First-principles data

Q: What does DFT (r2SCAN) give for Mg6Bi2N [Fm-3m]?
A: The calculated band gap is 0.00 eV.

Task: estimate the HISS result for CaY2AlO [P4/mmm].
Answer: calculated band gap 0.00 eV